Calculated properties

## orthorhombic VMoW$_2$Se$_8$ (space group Pmm2, No. 25)
rVV10 results
density of states N(E) averaged over approximately E$_F$ ± 0.4 eV: 0.384 states/eV per atom

## tetragonal W$_{11}$V$_5$ (space group P4/mmm, No. 123), neutral tungsten vacancy (Vac$_{\mathrm{W}}$) (site 3 of 4), 32 atoms/cell
r²SCAN results
density of states N(E) averaged over approximately E$_F$ ± 0.4 eV: 0.639 states/eV per atom